- cubic Ba4Cd3Mg (Im-3m, cubic): r2SCAN V/N 39 Å³ per atom